First-principles data

[GGA-PBEsol] Be2GeSiAs4 in Ama2: formation energy = -0.15 eV/atom
[PBEsol+D3(BJ)] Cs4MgCdSn2 in Cm (remark: doubtful: it includes the strain energy of another functional's geometry): formation energy = -0.27 eV/atom
[HSE] BeHg3S4 in R3m: formation energy = -0.33 eV/atom
[revTPSS] ordered Ta0.25Nb0.75N in Cm (remark: doubtful: it includes the strain energy of another functional's geometry): formation energy = -1.21 eV/atom